{"formula": "Mg3Pt12Al", "sg": "P4/mmm, No. 123", "xc": "r2SCAN", "interband imaginary permittivity ε″ at 3 eV": 12, "interband imaginary permittivity ε″ at 5 eV": 5.8}
{"formula": "Mg5NiZn4", "sg": "P4/mmm, No. 123", "xc": "r2SCAN", "principal EFG component V_zz at the Ni site [×10²¹ V/m²]": 0.65, "asymmetry parameter of the electric field gradient at Ni": 0.00, "size of the Ni NMR quadrupolar coupling C_Q [MHz]": 2.54, "max. NQR freq. (Ni) [MHz]": 1.27}
{"formula": "RbEuI3", "sg": "Cmcm, No. 63", "xc": "r2SCAN+rVV10", "Eu–I nearest-neighbor distance [angstrom]": 3.19, "Rb–I nearest-neighbor distance [angstrom]": 3.62}
{"formula": "La2Ir2Au", "sg": "Immm, No. 71", "xc": "r2SCAN", "reflectance dip wavelength [nm]": 600, "reflectivity at the bottom of the spectral dip [%]": 44}
{"formula": "Cu2MnInS4", "sg": "I-42m, No. 121", "xc": "r2SCAN", "orbital-resolved DOS at E_F for Cu 3d (eV⁻¹ per Cu atom)": 0.58, "orbital-resolved DOS at E_F for Mn 3d (eV⁻¹ per Mn atom)": 0.32, "orbital-resolved DOS at E_F for In 5s (eV⁻¹ per In atom)": 0.009, "orbital-resolved DOS at E_F for In 5p (eV⁻¹ per In atom)": 0.035, "orbital-resolved DOS at E_F for S 3p (eV⁻¹ per S atom)": 0.39}
{"formula": "HoAu4", "sg": "I4/m, No. 87", "xc": "r2SCAN", "average imaginary part of the interband relative permittivity (800–2500 nm)": 26}
{"formula": "Cs2CeCo2O6", "sg": "R-3m, No. 166", "xc": "r2SCAN+U", "electron mass m* in the basal (ab) plane [m_0]": 17}
{"formula": "BaDy2CoO5", "sg": "Pnma", "xc": "r2SCAN+U", "average net Bader charge per Ba atom [e]": 1.54, "average net Bader charge per Dy atom [e]": 2.14, "average net Bader charge per Co atom [e]": 1.26, "average net Bader charge per O atom [e]": -1.41}